{"formula": "AgCuAu2Sn2", "sg": "Immm, No. 71", "xc": "PET-OMat-S (machine-learned potential)", "remark": "without LO-TO splitting", "top zone-centre optical mode [cm-1]": 150}
{"formula": "CaHfIr", "sg": "P4/nmm, No. 129", "xc": "PET-OMat-S (machine-learned potential)", "remark": "without LO-TO splitting", "top zone-centre optical mode [cm-1]": 180}